{"compound": "bare (110) face of tungsten", "system": "dichlorobis(cyclopentadienyl)hafnium adsorbed on a full inhibitor layer of aniline (bound by aniline → C6H6N* + ½ H2; 2.0 per nm²), less one molecule per cell,, lateral cell area 1.48 nm², under 10 Pa of gas", "method": "transition-state theory on rev-vdW-DF2//r2SCAN+rVV10", "remark": "not checked against measurements; with estimated vibrations", "log10 of the equilibrium fractional coverage by the intact molecule, ignoring reactions (250 °C)": -1.0}